Calculated properties

[r2SCAN] LaMgPd4Zn2 [R-3m]: reflectance at 450 nm = 47 %, reflectance at 550 nm = 58 %, reflectance at 633 nm = 68 %, reflectance at 650 nm = 69 %
[r²SCAN+SOC] SrCa3S4 [Cmmm]: SO split-off energy = 0.095 eV, VB spin splitting = 0.00 meV, valence-band spin-splitting constant = 0.00 eV Å, conduction-band spin splitting = 0.00 meV, coefficient α of the linear-in-k spin splitting in the conduction band = 0.00 eV Å
[r²SCAN+rVV10] C16H10Cu3N7S3 [P1]: distance between the nearest nitrogen and hydrogen atoms = 1.02 Å, distance between the nearest carbon and hydrogen atoms = 1.08 Å, distance between the nearest carbon and nitrogen atoms = 1.17 Å, N–N nearest-neighbor distance = 1.34 Å, C–C nearest-neighbor distance = 1.38 Å, distance between the nearest carbon and sulfur atoms = 1.64 Å
[HSE06] HgCN2 [P2_1/c]: theoretical minimum vertical gap between the valence and conduction bands = 3.42 eV, theoretical band gap with SOC = 3.21 eV, theoretical spin-orbit-corrected direct band-gap energy = 3.42 eV